According to HSE06 on r²SCAN geometries, a Zn atom (bonded to 4 O; to 5 O without the defect; 3.82 Å from the defect) at an O vacancy (charge +2; the missing O was bonded to 1 In, 1 Ga and 1 Zn; nearest metals Zn at 2.1 Å, In at 2.5 Å, Ga at 3.0 Å, Ga at 3.1 Å and Ga at 3.5 Å) in amorphous InGaZnO<sub>4</sub> quenched at 270 K/ps (remark: such values missed their lab check; a learned potential made the glass) has a quadrupole coupling C_Q of ⁶⁷Zn of -21.3 MHz.